Computed values

GAM predicts that the (100) facet of Ge1 Ni1 Zr1 in Pnma (6.5 Å film) has a DOS within ~0.2 eV of E_F of 0.815 states/eV per atom.
LDA gives a (0001)-oriented film of Ru3 Ta1 (about 9 Å thick, with Al for the outermost Ru) a DOS within ~0.2 eV of E_F of 0.823 states/eV per atom.
PBEsol predicts that Ir1 Ti1 V2 in F-43m has a DOS within ~0.2 eV of E_F of 0.714 states/eV per atom, a mean Fermi velocity ⟨v_F⟩ of 3.808 10⁵ m/s, a Hill shear modulus of 88.43 GPa, a Hill Young's modulus E_H of 235.3 GPa, an elastic stiffness constant C11 of 384.5 GPa and an elastic stiffness constant C12 of 155.1 GPa.
PBEsol+SOC gives Fe2CoNi3 in P-3m1 a DOS within ~0.2 eV of E_F of 1.007 states/eV per atom, a largest atomic spin magnetic moment of 2.386 μ_B and a max. abs. orbital moment on a single atom of 0.069 μ_B.
r2SCAN+SOC gives the (110) facet of Cu2 Pt3 in P4/m (17.2 Å film) a DOS within ~0.2 eV of E_F of 0.890 states/eV per atom.
WC predicts that the (001) facet of Al1 Ca1 Ga2 in Pnma (11.2 Å film) has a DOS within ~0.2 eV of E_F of 0.328 states/eV per atom.
PBEsol predicts that Co4 Ga3 Hf2 in C2/m has a DOS within ~0.2 eV of E_F of 0.499 states/eV per atom, a spin polarisation near the Fermi level of 43.32 %, a Hill shear modulus of 69.75 GPa, a Hill Young's modulus E_H of 183.5 GPa, a largest atomic spin magnetic moment of 0.478 μ_B and a Poisson's ratio (Voigt–Reuss–Hill average) of 0.316.
r2SCAN predicts that the (100) facet of Ba5 Mg1 in C2/m (20.5 Å film) has a DOS within ~0.2 eV of E_F of 1.530 states/eV per atom.
LDA predicts that Sc2Ge in P4/nmm has a DOS within ~0.2 eV of E_F of 0.860 states/eV per atom.
PBEsol predicts that Ta2Pt4Ni3 in C2/m has a DOS within ~0.2 eV of E_F of 0.758 states/eV per atom, a Hill shear modulus of 104.6 GPa, a Hill Young's modulus E_H of 278.1 GPa, a Poisson's ratio (Voigt–Reuss–Hill average) of 0.329, a polycrystalline longitudinal sound velocity of 4.840 km s⁻¹ and a shear sound speed (polycrystalline) of 2.444 km s⁻¹.
BLYP gives Ru2PtCuAl2 in Cmmm a DOS within ~0.2 eV of E_F of 0.991 states/eV per atom.
PBEsol+D3(BJ) predicts that a (100) film of CuZn2Al (about 9 Å thick (on the ordered crystal's own axes)) (remark: doubtful) has a DOS within ~0.2 eV of E_F of 0.291 states/eV per atom.
HSE06 gives the (100) facet of ruthenium diboride in Pmmn (5.7 Å film) a DOS within ~0.2 eV of E_F of 0.218 states/eV per atom.
WC predicts that Fe2 Mo1 Pt3 in P4/mmm has a DOS within ~0.2 eV of E_F of 0.646 states/eV per atom, a spin polarisation near the Fermi level of -21.85 % and a largest atomic spin magnetic moment of 3.046 μ_B.
WC predicts that the (110) facet of Pd1 Pt1 Sc1 Zr1 in F-43m (4.6 Å film) has a DOS within ~0.2 eV of E_F of 0.853 states/eV per atom.
PBEsol predicts that FePdNi4 in C2/m has a DOS within ~0.2 eV of E_F of 0.912 states/eV per atom, a spin polarisation near the Fermi level of -65.98 % and a largest atomic spin magnetic moment of 2.873 μ_B.